Simulation summary

C1 K1 N1 O1 (space group No. 160), Ge-on-N substitution, site fraction 1/16 by LDA (remark: doubtful: it includes the strain energy of another functional's geometry) → substitution energy 4.69 eV